Computed values

- a-SiO2 (4.1 Si-CH3/nm²), surface O atom (bonded to 2 Si; 2.8 Å below the adsorbate-free surface's top heavy atom) beside reacted hexafluorobutadiene (split into C5H3F5 (with CH3 from the slab, with no bond to the surface) and F (on Si)), surface coverage 0.69 nm⁻²: HSE06 ΔSCF on r2SCAN+rVV10 geometries (remark: its lab check passed, but had no case like this; one small patch, and a learned potential made the glass; other products may be lower) BE(O 1s) relative to E_vac of the surface prior to adsorption (single-line experimental calibration) 537.39 eV, O 1s BE shift from the substrate signal 0.11 eV